Simulation summary

Formula; Symmetry; Method; Energy separation between the two highest valence bands [eV]
W₂MoTe₂Se₄; No. 187; r2SCAN+rVV10; 0.49
SrHfSi₂O₇; No. 5; r2SCAN; 0.13
Na₃CeCl₇; No. 8; r2SCAN+rVV10; 0.37
CuAsS₂; No. 148; r2SCAN; 0.37
Ba₄RhAsI₂; No. 10; r2SCAN+rVV10; 0.19
KCN; No. 160; r2SCAN; 1.89
Ba2(O2)F2; P21/c; r2SCAN; 0.32
Li₂RaSiS₄; No. 121; r2SCAN; 0.22
C2H2O4Pb; P212121; r2SCAN+rVV10; 0.02
ZrCoBi; F-43m; r2SCAN; 0.00
KOCN; R3m; r2SCAN; 0.00
C₁₅H₁₄BrNO₄; No. 1; r2SCAN+rVV10; 0.10
C₇H₄BrF₂NO; No. 19; r2SCAN+rVV10; 0.00
Ho₃CuGeS₇; No. 173; r2SCAN; 0.00
CsPTeO₅; No. 2; r2SCAN; 0.00
elpasolite Rb₂KInF₆; -; r2SCAN; 0.00